First-principles data

The reaction O-H* + SiHCl3 → O-SiHCl2* + HCl on methylated amorphous SiO2 (a model of SiOCH), with 2.8 Si-CH3 and 1.4 OH per nm² (1.45 nm² cell, gas at 10 Pa) was studied in transition-state theory on ωB97M-V//r²SCAN+rVV10 (remark: not checked against measurements; one patch of a glass that a learned potential made; the slab may have a lower form), where its Arrhenius activation energy of desorption of the gaseous product (250 °C) equals 0.15 eV and its log10 of the rate constant of desorption of the gaseous product in s⁻¹ (250 °C) equals 12.5.

Within transition-state theory on optB88-vdW//r²SCAN+rVV10, the reaction O-H* + HfCp2Me2 → O-Hf(C5H5)2Me* + CH4 (HfCp2Me2 = bis(cyclopentadienyl)dimethylhafnium) on OH-terminated amorphous TiO₂ (4.1 OH nm⁻²) (surface cell area 1.46 nm², p = 10 Pa) (remark: not checked against measurements; one patch of a glass that a learned potential made) is found to have a Arrhenius activation energy of desorption of the gaseous product (250 °C) of 0.21 eV and a log10 of the rate constant of desorption of the gaseous product in s⁻¹ (250 °C) of 10.9.

Within transition-state theory on rev-vdW-DF2//r²SCAN+rVV10, the reaction [C4H10O3P]H* + HfI4 → [C4H10O3P]HfI3* + HI at a full inhibitor layer of butylphosphonic acid (bound by BuPO3H2 + OH* → PC4H10O3* + H2O; 3.3 per nm²) on OH-terminated amorphous HfO₂ (6.7 OH nm⁻²) (surface cell area 1.19 nm², p = 10 Pa) (remark: not checked against measurements; one patch of a glass that a learned potential made; with estimated vibrations) is found to have a Arrhenius activation energy of desorption of the gaseous product (250 °C) of 0.43 eV and a log10 of the rate constant of desorption of the gaseous product in s⁻¹ (250 °C) of 11.4.

The reaction N-H* + HfCp2Cl2 → N-Hf(C5H5)2Cl* + HCl (HfCp2Cl2 = dichlorobis(cyclopentadienyl)hafnium) on amorphous Si₃N₄ with surface densities of 4.3 NH₂ and 4.3 NH per nm² (surface cell area 1.16 nm², p = 10 Pa) was studied in transition-state theory on rev-vdW-DF2//r²SCAN+rVV10 (remark: not checked against measurements; its edge-sharing tetrahedra may be unusually reactive; one patch of a glass that a learned potential made; the adsorbed by-product has given its proton to another atom; the slab has a lower form), where its Arrhenius activation energy of desorption of the gaseous product (250 °C) equals 1.11 eV and its log10 of the rate constant of desorption of the gaseous product in s⁻¹ (250 °C) equals 5.9.

Within transition-state theory on optB88-vdW//r²SCAN+rVV10, the reaction O-H* + Si3H8 → O-SiH(SiH3)2* + H2 on OH-terminated amorphous Al₂O₃ (7.2 OH nm⁻²) (surface cell area 1.11 nm², p = 10 Pa) (remark: not checked against measurements; one patch of a glass that a learned potential made; other bonds change too; the slab has a lower form) is found to have a Arrhenius activation energy of desorption of the gaseous product (250 °C) of 0.04 eV and a log10 of the rate constant of desorption of the gaseous product in s⁻¹ (250 °C) of 12.9.

The reaction O-H* + MoOCl4 → O-MoOCl3* + HCl on TiN(111) capped by 1 ML O in the next-layer N positions, with one in three O bearing H (surface cell area 0.93 nm², p = 10 Pa) was studied in transition-state theory on optB88-vdW//r²SCAN+rVV10 (remark: not checked against measurements; with estimated vibrations), where its Arrhenius activation energy of desorption of the gaseous product (250 °C) equals 0.46 eV and its log10 of the rate constant of desorption of the gaseous product in s⁻¹ (250 °C) equals 10.5.